DFT results

formula; symmetry; system; theory; result
InGa2AlO6; No. 8; neutral vacant oxygen site (next to 2 Al and 1 Ga), 30-atom supercell, elemental reference states; LDA; defect formation enthalpy ΔHf 5.16 eV
hafnium nitride; No. 194; sulfur on the nitrogen site, 1-in-18 doping, with -3% equibiaxial strain parallel to (0001); SevenNet-0 (machine-learned potential); ΔE_sub 2.72 eV